bilayer of PtSSe (S-Pt-Se from the bottom) on PtSSe (Se-Pt-S from the bottom) midway between AcB CbA and AcB AcB stacking, sites labeled bottom to top, uppercase for anions and lowercase for cations | optB86b-vdW (remark: not checked against measurements; sensitive to the choice of valence shells) | energy relative to AcB CbA stacking: -0.13 meV per unit cell | interlayer distance between facing atomic planes: 2.893 Å